Computed values

AlMn2Ti4 (space group R-3m)
functional: DFT-r2SCAN
B_0: 91 GPa

V2MnMg5O8 (space group I212121)
functional: r²SCAN+U
B_0: 170 GPa

InGeRuO6 (space group P312)
functional: DFT-r2SCAN
B_0: 187 GPa

Ru2TiCrSrBa2KO12 (space group R3m)
functional: DFT-r2SCAN
B_0: 133 GPa

Fe3TeI4 (space group P213)
functional: r²SCAN+U+rVV10
B_0: 17 GPa

TcTa2O7 (space group I-4m2)
functional: DFT-r2SCAN
B_0: 223 GPa

CuHfO3 (space group P63/mmc)
functional: r²SCAN+U
B_0: 221 GPa

Er2MoO5 (space group P42/m)
functional: DFT-r2SCAN
B_0: 175 GPa

OsTcCr6 (space group Pm-3)
functional: DFT-r2SCAN
B_0: 192 GPa

PbV4O9 (space group P4/n)
functional: r²SCAN+U
B_0: 50 GPa

VNb2S4 (space group Pbcm)
functional: r²SCAN+rVV10
B_0: 107 GPa

Mo2Nb2BaK3O12 (space group Fdd2)
functional: DFT-PBEsol
B_0: 196 GPa

Sr3As4O12Br2 (space group P-3)
functional: r²SCAN+rVV10
B_0: 50 GPa

Mo3V4O19 (space group P21/m)
functional: r²SCAN+rVV10
B_0: 66 GPa

Bi3RhTi (space group Cmmm)
functional: r²SCAN+rVV10
B_0: 50 GPa

PdTa6C5 (space group P63/mmc)
functional: DFT-r2SCAN
B_0: 295 GPa